Simulation summary

S6TiZr2 [P-31c] by rev-vdW-DF2 -> hole eff. mass (directional harmonic avg.) 0.594 m0, relative energy vs. the P-31m ordering with 67% heteroatomic pairs -0.153 meV atom⁻¹
GaHg2LiSe4 [I-4] by vdW-DF3-opt2 -> hole eff. mass (directional harmonic avg.) 0.201 m0
AlIn2N3 [P3m1], uniaxial strain ε = +0.5% along [0001] by DFT (r2SCAN) -> hole eff. mass (directional harmonic avg.) 0.350 m0
C10H10O4Te2 [P-1], pressurized to 0.5 GPa by rVV10 -> hole eff. mass (directional harmonic avg.) 1.062 m0
BrCl2IMn2 [R3m] by rev-vdW-DF2 -> hole eff. mass (directional harmonic avg.) 0.667 m0, largest local spin magnetic moment μ_spin 4.430 μ_B
C10H24P2O4 [C2/m], pressurized to 2 GPa by rVV10 (remark: doubtful) -> hole eff. mass (directional harmonic avg.) 2.560 m0
wurtzite cadmium selenide [P63mc], sheared by +2.25% between the [0001] and [11-20] axes by LAK -> hole eff. mass (directional harmonic avg.) 0.315 m0, E_strain 0.666 meV atom⁻¹, shear stress σ_s 0.308 GPa; vs experiment: unstrained CdSe (P63mc): hole mass = 0.6 m_e
wurtz-kesterite Ag2S4SiZn by DFT (PBEsol) -> hole eff. mass (directional harmonic avg.) 0.780 m0
PbS8SrW2 [I-4] by r²SCAN+rVV10 -> hole eff. mass (directional harmonic avg.) 1.329 m0
LiO2Sc [P63/mmc] by SCAN -> hole eff. mass (directional harmonic avg.) 1.177 m0
Mg3N4SnSr [Cm] by DFT (PBEsol) (remark: doubtful) -> hole eff. mass (directional harmonic avg.) 1.121 m0
FeO6Sc3 [Cmc21] by DFT (PBEsol) (remark: not the ground state; doubtful: two programs disagree under PBEsol) -> hole eff. mass (directional harmonic avg.) 3.572 m0
Cs3NaS2 [P-4m2] by DFT (r2SCAN) -> hole eff. mass (directional harmonic avg.) 2.247 m0
Ga2In2SSe5 [Cm] by MS1 -> hole eff. mass (directional harmonic avg.) 0.579 m0
Cl5Cs2In [P4/mmm], uniaxial strain ε = +1% along [100] by DFT (r2SCAN) (remark: doubtful) -> hole eff. mass (directional harmonic avg.) 1.818 m0
gallium niobate [Pnc2] by AM05 (remark: doubtful) -> hole eff. mass (directional harmonic avg.) 2.190 m0